Calculated properties

compound & symmetry & functional & calculated band gap [eV] & experiment \\
\hline
wurtzite ZnSe & - & LDA & 1.53 & band gap 2.8 eV (wurtzite, 0 K, direct) \\
Al2 O6 Pb1 Sn1 & I4̄2m & LDA & 0.36 & - \\